Computed values

Formula & Symmetry & Theory & Separation of the two highest valence bands in the VBM spin channel [eV] \\
\hline
Ag1 O7 P2 Pd1 & C2 & DFT-r2SCAN & 0.31 \\